DFT (PBEsol) predicts that the (110) surface of Li in Im-3m (12.1 Å film) has a ⟨d$_{NN}$⟩ of 2.914 Å, a vertical distance between the film's topmost and bottommost nuclei of 9.550 Å and a shortest interatomic distance of 2.898 Å. DFT (PBEsol) gives the (11-20) surface of SnGe2Se3 in P3m1 (6.0 Å film) a ⟨d$_{NN}$⟩ of 2.529 Å, a vertical distance between the film's topmost and bottommost nuclei of 4.064 Å and a shortest interatomic distance of 2.347 Å. DFT (PBEsol) gives a thin (100)-oriented layer of In$_{4}$Ba (approx. thickness 7 Å, Li instead of the outermost In) a ⟨d$_{NN}$⟩ of 2.956 Å, a thickness between the outermost atoms of 5.343 Å and a substituent–host NN distance in the slab of 2.673 Å. DFT (PBEsol) predicts that the (001) surface of rock-salt InN in Fm-3m (11.6 Å film) has a ⟨d$_{NN}$⟩ of 2.305 Å, a vertical distance between the film's topmost and bottommost nuclei of 9.258 Å and a shortest interatomic distance of 2.298 Å. DFT (PBEsol) gives the (010) face of monoclinic Ta$_{3}$CN$_{2}$ in Cm, No. 8 (4.4 Å thick film) a ⟨d$_{NN}$⟩ of 2.088 Å, a vertical distance between the film's topmost and bottommost nuclei of 2.772 Å and a shortest interatomic distance of 2.013 Å. DFT (PBEsol) predicts that the (11-20) surface of Al4P3As in R3m (7.8 Å film) has a ⟨d$_{NN}$⟩ of 2.349 Å, a vertical distance between the film's topmost and bottommost nuclei of 6.594 Å and a shortest interatomic distance of 2.324 Å. DFT (PBE) gives the (001) face of rock-salt BiY (9.5 Å thick film) a ⟨d$_{NN}$⟩ of 3.106 Å, a vertical distance between the film's topmost and bottommost nuclei of 6.575 Å and a shortest interatomic distance of 3.040 Å. DFT (r2SCAN) predicts that the (110) face of rock-salt SrS in Fm$\bar{3}$m, No. 225 (4.2 Å thick film) has a ⟨d$_{NN}$⟩ of 2.812 Å, a vertical distance between the film's topmost and bottommost nuclei of 2.011 Å and a shortest interatomic distance of 2.812 Å. DFT (PBE) gives the (100) face of orthorhombic MoW$_{2}$Si$_{6}$ in Fmmm, No. 69 (9.1 Å thick film) a ⟨d$_{NN}$⟩ of 2.537 Å, a vertical distance between the film's topmost and bottommost nuclei of 6.923 Å and a shortest interatomic distance of 2.512 Å. DFT (r2SCAN) gives the (100) face of tetragonal Rh$_{2}$YSi$_{2}$ in I4/mmm, No. 139 (4.0 Å thick film) a ⟨d$_{NN}$⟩ of 2.434 Å, a vertical distance between the film's topmost and bottommost nuclei of 2.269 Å and a shortest interatomic distance of 2.325 Å. DFT-LDA gives the (11$\bar{2}$0) face of hexagonal Al$_{6}$NiRu in P$\bar{6}$m2, No. 187 (6.3 Å thick film) a ⟨d$_{NN}$⟩ of 2.428 Å, a vertical distance between the film's topmost and bottommost nuclei of 4.452 Å and a shortest interatomic distance of 2.297 Å. DFT (PBE) gives the (11$\bar{2}$0) face of hexagonal PbSiC$_{2}$ in P6$_{3}$mc, No. 186 (5.1 Å thick film) a ⟨d$_{NN}$⟩ of 1.844 Å, a vertical distance between the film's topmost and bottommost nuclei of 4.163 Å and a shortest interatomic distance of 1.450 Å. DFT (r2SCAN) predicts that the (110) face of half-Heusler SnNiHf (4.3 Å thick film) has a ⟨d$_{NN}$⟩ of 2.464 Å, a vertical distance between the film's topmost and bottommost nuclei of 2.576 Å and a shortest interatomic distance of 2.355 Å. DFT (PBEsol) predicts that the (101) surface of CuBi2 in I4/mcm (6.6 Å film) has a ⟨d$_{NN}$⟩ of 2.712 Å, a vertical distance between the film's topmost and bottommost nuclei of 4.663 Å and a shortest interatomic distance of 2.601 Å. PBE+D3(BJ) predicts that a sheet of SnCuO2 in P4mm (4 layers) has a ⟨d$_{NN}$⟩ of 2.025 Å, a thickness between the outermost atoms of 14.51 Å and a mean layer spacing of 4.320 Å. DFT (PBEsol) predicts that the (110) surface of Ni2GeSi in Pmm2 (9.0 Å film) has a ⟨d$_{NN}$⟩ of 2.321 Å, a vertical distance between the film's topmost and bottommost nuclei of 7.132 Å and a shortest interatomic distance of 2.263 Å. DFT (PBE) gives the (001) face of rock-salt ZrC in Fm$\bar{3}$m, No. 225 (11.8 Å thick film) a ⟨d$_{NN}$⟩ of 2.309 Å, a vertical distance between the film's topmost and bottommost nuclei of 9.395 Å and a shortest interatomic distance of 2.251 Å. DFT (PBEsol) gives the (110) face of Heusler SnFe$_{2}$Ti in Fm$\bar{3}$m, No. 225 (10.5 Å thick film) (remark: doubtful) a ⟨d$_{NN}$⟩ of 2.482 Å, a vertical distance between the film's topmost and bottommost nuclei of 8.965 Å and a shortest interatomic distance of 2.380 Å. PBE+D3(BJ) gives a two-dimensional (2D) nanosheet of monoclinic Ta$_{2}$PdS$_{3}$Se$_{3}$ in Cm, No. 8 (layer count 1) a ⟨d$_{NN}$⟩ of 2.456 Å, a thickness between the outermost atoms of 3.863 Å, a lattice parameter along the a axis of 3.294 Å and a b lattice parameter of 18.54 Å. PBE+D3(BJ) gives a two-dimensional (2D) nanosheet of monoclinic SbBr$_{3}$ in C2/m, No. 12 (layer count 1) a ⟨d$_{NN}$⟩ of 2.829 Å, a thickness between the outermost atoms of 3.302 Å and a lattice parameter along the a axis of 6.991 Å. DFT (PBE) gives the (110) face of cubic Co$_{2}$HfSc in Fm$\bar{3}$m, No. 225 (8.9 Å thick film) a ⟨d$_{NN}$⟩ of 2.594 Å, a vertical distance between the film's topmost and bottommost nuclei of 6.920 Å and a shortest interatomic distance of 2.530 Å. DFT (PBE) gives the (001) surface of Fe2Co3 in I4/mmm (7.1 Å film) a ⟨d$_{NN}$⟩ of 2.398 Å, a vertical distance between the film's topmost and bottommost nuclei of 5.465 Å and a shortest interatomic distance of 2.379 Å. DFT (PBEsol) predicts that the (010) surface of CrF2 in P21/c (9.3 Å film) has a ⟨d$_{NN}$⟩ of 1.955 Å, a vertical distance between the film's topmost and bottommost nuclei of 8.605 Å and a shortest interatomic distance of 1.935 Å. DFT (PBE) gives the (100) face of tetragonal HfSiTe in P4/nmm, No. 129 (5.5 Å thick film) a ⟨d$_{NN}$⟩ of 2.703 Å, a vertical distance between the film's topmost and bottommost nuclei of 4.421 Å and a shortest interatomic distance of 2.501 Å.